DFT results

With r2SCAN+SOC, we obtain for free carriers (electrons) in niobium dioxide in P2_1/c (remark: The undoped crystal's own electrons and holes change the coefficient by 10 μV/K or more up to 10¹⁹ per cm³ at 600 K and up to 10²⁰ at 900 K, and the second set's often at heavier doping and lower temperature too. Those values hang on the gap, and on giving electrons and holes the same relaxation time. r2SCAN usually makes a gap too narrow. HSE06 gives these bands a gap of 1.16 eV) a Seebeck coefficient at 600 K (doping 1e+18 per cm³) of -317 μV/K, a Seebeck coefficient at 600 K (doping 1e+19 per cm³) of -393 μV/K, a Seebeck coefficient at 600 K (doping 1e+20 per cm³) of -255 μV/K and a Seebeck coefficient at 600 K (doping 1e+21 per cm³) of -106 μV/K.
With r2SCAN+SOC, we obtain for Ba2Cu2HfSe5 in C2/m (remark: The undoped crystal's own electrons and holes change the coefficient by 10 μV/K or more up to 10¹⁸ per cm³ at 300 K, up to 10¹⁹ at 600 K and up to 10²⁰ at 900 K, and the second set's often at heavier doping and lower temperature too. Those values, of which some even have their sign reversed, hang on the gap, and on giving electrons and holes the same relaxation time. r2SCAN usually makes a gap too narrow. HSE06 gives these bands a gap of 0.67 eV) a undoped carriers of each sign (300 K) of 2.7e+17 per cm³, a undoped carriers of each sign (600 K) of 6.7e+18 per cm³ and a undoped carriers of each sign (900 K) of 2.9e+19 per cm³.
Calculations on AgMg2AlS4 in I-42m with DFT-r2SCAN yield a refractive indices for light polarised (across c) of 2.127 and a refractive indices for light polarised (along c) of 2.069.
With HSE06+SOC, we obtain for p-type conduction in SrCaGa4O8 in Imm2 a highest power factor over relaxation time (300 K) of 8.6 ×10¹⁰ W/(m K² s), a highest power factor over relaxation time (600 K) of 11 ×10¹⁰ W/(m K² s) and a highest power factor over relaxation time (900 K) of 12 ×10¹⁰ W/(m K² s).
With r2SCAN+SOC, we obtain for free carriers (electrons) in YInWO6 in P4_2nm a highest power factor over relaxation time (300 K) of 10 ×10¹⁰ W/(m K² s), a highest power factor over relaxation time (600 K) of 16 ×10¹⁰ W/(m K² s) and a highest power factor over relaxation time (900 K) of 17 ×10¹⁰ W/(m K² s).
Calculations on α-scandium with DFT-r2SCAN yield a mean linear thermal expansion (100 K) of 6.3 ppm/K, a mean linear thermal expansion (200 K) of 9.1 ppm/K, a mean linear thermal expansion (300 K) of 9.9 ppm/K, a mean linear thermal expansion (400 K) of 10.2 ppm/K, a mean linear thermal expansion (500 K) of 10.4 ppm/K and a mean linear thermal expansion (700 K) of 10.7 ppm/K. Experimentally, it has a linear thermal expansion coefficient of 10.2 10⁻⁶/K (α, close-packed hexagonal, polycrystal, 297 K).
With PBEsol+SOC, we obtain for Sr2Pb3 in P4/mbm a highest phonon energy of 16 meV.
With r2SCAN+SOC, we obtain for Sr3GeO in Imma (remark: The undoped crystal's own electrons and holes change the coefficient by 10 μV/K or more up to 10¹⁸ per cm³ at 600 K and up to 10¹⁹ at 900 K, and the second set's often at heavier doping and lower temperature too. Those values hang on the gap, and on giving electrons and holes the same relaxation time. r2SCAN usually makes a gap too narrow. HSE06 gives these bands a gap of 0.56 eV) a undoped Seebeck coefficient (a, 300 K) of -24 μV/K, a undoped Seebeck coefficient (a, 600 K) of -44 μV/K, a undoped Seebeck coefficient (a, 900 K) of -36 μV/K, a undoped Seebeck coefficient (b, 300 K) of -146 μV/K, a undoped Seebeck coefficient (b, 600 K) of 20 μV/K and a undoped Seebeck coefficient (b, 900 K) of 41 μV/K.